{"formula": "IrRhPt10", "sg": "I4/mmm", "xc": "SevenNet-0 (machine-learned potential)", "remark": "without LO-TO splitting", "top optical phonon [cm-1]": 161}